Crystal	Symmetry	Case	Method	Remark	Result
orthorhombic GaY3O6	No. 36	under an applied pressure of 2.5 GPa	DFT-r2SCAN	-	onset of strong absorption (10 per μm) 5.407 eV; reflectance at 589 nm 11.07 %; refractive index at 589 nm 1.998; extinction coefficient at 589 nm 0.000; refractive index at 193 nm 2.516; extinction coefficient at 193 nm 0.548
trigonal NiKO6I	No. 149	[0001] axis strained by +2.4%, remaining dimensions unchanged	DFT-PBEsol	-	onset of strong absorption (10 per μm) 1.521 eV; reflectance at 589 nm 23.66 %; refractive index at 589 nm 2.527; extinction coefficient at 589 nm 0.895; refractive index at 193 nm 1.281; extinction coefficient at 193 nm 0.158
orthorhombic NaFr3BrCl3	No. 38	-	DFT-HSE06	-	onset of strong absorption (10 per μm) 6.306 eV; reflectance at 589 nm 5.435 %; refractive index at 589 nm 1.608; extinction coefficient at 589 nm 0.000; refractive index at 193 nm 1.901; extinction coefficient at 193 nm 0.166
orthorhombic SnBi2O5	No. 36	-	DFT-r2SCAN	-	onset of strong absorption (10 per μm) 3.452 eV; reflectance at 589 nm 17.18 %; refractive index at 589 nm 2.416; extinction coefficient at 589 nm 0.000; refractive index at 193 nm 2.356; extinction coefficient at 193 nm 1.047
orthorhombic CaAg2SiS4	No. 31	+3% isotropic strain within the (001) plane	DFT-r2SCAN	-	onset of strong absorption (10 per μm) 3.446 eV; reflectance at 589 nm 18.46 %; refractive index at 589 nm 2.507; extinction coefficient at 589 nm 0.000; refractive index at 193 nm 2.057; extinction coefficient at 193 nm 1.355
rhombohedral Cu3KRb2Sb2	No. 166	-	DFT-r2SCAN	-	onset of strong absorption (10 per μm) 1.974 eV; reflectance at 589 nm 35.74 %; refractive index at 589 nm 3.769; extinction coefficient at 589 nm 0.846; refractive index at 193 nm 1.107; extinction coefficient at 193 nm 1.489
ZrRuFeGe	F-43m	-	DFT-HSE06	-	onset of strong absorption (10 per μm) 1.944 eV; reflectance at 589 nm 50.35 %; refractive index at 589 nm 5.764; extinction coefficient at 589 nm 0.827; refractive index at 193 nm 2.122; extinction coefficient at 193 nm 3.191
tetragonal Ba3GeS4	No. 123	-	DFT-HSE06	-	onset of strong absorption (10 per μm) 2.232 eV; reflectance at 589 nm 26.45 %; refractive index at 589 nm 3.116; refractive index at 193 nm 2.057; extinction coefficient at 193 nm 0.869
tetragonal yttrium niobate	-	-	LC-ωPBE	-	onset of strong absorption (10 per μm) 11.39 eV; reflectance at 589 nm 7.878 %; refractive index at 589 nm 1.780; extinction coefficient at 589 nm 0.000; refractive index at 193 nm 1.883; extinction coefficient at 193 nm 0.000
orthorhombic PbGe2Si5	No. 25	under an applied pressure of 6 GPa	TASK	doubtful: so small a gap may close between the k-points	onset of strong absorption (10 per μm) 2.444 eV; reflectance at 589 nm 36.51 %; refractive index at 589 nm 4.041; extinction coefficient at 589 nm 0.220; refractive index at 193 nm 1.416; extinction coefficient at 193 nm 2.882
orthorhombic B6NP5	No. 25	+1.5% isotropic strain within the (001) plane	DFT-HSE06	-	onset of strong absorption (10 per μm) 4.412 eV; reflectance at 589 nm 23.38 %; refractive index at 589 nm 2.872; extinction coefficient at 589 nm 0.011; refractive index at 193 nm 4.215; extinction coefficient at 193 nm 1.471
monoclinic GaAuOS	No. 14	-	M06-HF	-	onset of strong absorption (10 per μm) 9.895 eV; reflectance at 589 nm 8.787 %; refractive index at 589 nm 1.843; extinction coefficient at 589 nm 0.000; refractive index at 193 nm 2.008; extinction coefficient at 193 nm 0.000